Computed values

compound  system  method  remark  result
In-Zn-O in the amorphous phase (In:Zn at. ratio 2:1)  O atom (bonded to 2 In and 1 Zn at 1.94 to 2.31 Å), defect-free, quenched sample 3  r2SCAN with semicore states  such values missed their lab check; a learned potential made the glass  quadrupole coupling C_Q of ¹⁷O 4.89 MHz
Ga-Zn-O in the amorphous phase (Ga:Zn at. ratio 2:1)  O atom (neighbours Ga at 1.84 Å (which has 4 O), Ga at 1.84 Å (4 O), Ga at 1.87 Å (4 O); 3.92 Å from the defect) at an O vacancy holding one H (charge +1; as H on metal; the missing O was bonded to 2 Ga and 1 Zn; nearest metals Ga at 1.8 Å, Zn at 2.1 Å, Ga at 2.7 Å, Ga at 3.6 Å and Ga at 3.6 Å)  r²SCAN  such values missed their lab check; a learned potential made the glass  quadrupole coupling C_Q of ¹⁷O 5.74 MHz; field-gradient asymmetry η 0.24
non-crystalline In–Ga–Zn oxide with [In]:[Ga]:[Zn] = 3:1:1  O atom (bonded to 3 In and 1 Zn at 1.90 to 2.35 Å), defect-free, quenched sample 7  LAK on r2SCAN geometries  such values missed their lab check; a learned potential made the glass; the sign means little, as η is near 1  quadrupole coupling C_Q of ¹⁷O 3.01 MHz
Ga-Zn-O in the amorphous phase (Ga:Zn at. ratio 1:1)  O atom (bonded to 1 Ga and 2 Zn at 1.83 to 1.91 Å), defect-free, quenched sample 3  r2SCAN with semicore states  such values missed their lab check; a learned potential made the glass  quadrupole coupling C_Q of ¹⁷O 6.10 MHz
non-crystalline In–Ga–Zn oxide with [In]:[Ga]:[Zn] = 3:2:1  O atom (bonded to 1 In and 2 Ga at 1.81 to 2.09 Å), defect-free, quenched sample 4  r2SCAN with semicore states  such values missed their lab check; a learned potential made the glass  quadrupole coupling C_Q of ¹⁷O 6.42 MHz
amorphous In-Ga-Zn oxide (In:Ga:Zn = 1:4:1)  O atom (bonded to 1 In and 2 Ga; 3.86 Å from the defect) at interstitial H (charge +1; as a hydroxyl; nearest metals Ga at 2.4 Å, Ga at 2.4 Å, Ga at 2.8 Å, Zn at 3.0 Å and Ga at 3.1 Å)  LAK on r2SCAN geometries  such values missed their lab check; a learned potential made the glass  quadrupole coupling C_Q of ¹⁷O 3.40 MHz
In-Ga-O in the amorphous phase (In:Ga at. ratio 1:2)  O atom (bonded to 3 Ga; 3.34 Å from the defect) at interstitial H (charge -1; as a hydroxyl; nearest metals Ga at 2.5 Å, Ga at 2.6 Å, In at 2.9 Å, In at 3.1 Å and Ga at 3.3 Å)  HSE06 on r2SCAN geometries  such values missed their lab check; a learned potential made the glass; it may ionize in a larger cell; metals trap two of the electrons, and in HSE06 such forms are almost never as stable as charge +1  quadrupole coupling C_Q of ¹⁷O 4.81 MHz
In-Ga-O in the amorphous phase (In:Ga at. ratio 1:1)  O atom (bonded to 1 In and 2 Ga; 2.92 Å from the defect) at interstitial H (charge +1; as a hydroxyl; nearest metals In at 2.5 Å, In at 2.6 Å, In at 2.7 Å, Ga at 2.8 Å and Ga at 2.8 Å)  HSE06 on r2SCAN geometries  such values missed their lab check; a learned potential made the glass; includes a lasting rearrangement of the glass  quadrupole coupling C_Q of ¹⁷O 6.33 MHz